formula, space group, functional, remark, energy of mixing from Na6TePo2 and Li6TePo2 in the Immm structure [meV/atom]
orthorhombic Li₃Na₃Po₂Te, Imm2, optB88-vdW, -, 42.68
orthorhombic LiNa₅Po₂Te, Imm2, optB86b-vdW, doubtful: it includes the strain energy of another functional's geometry, 17.50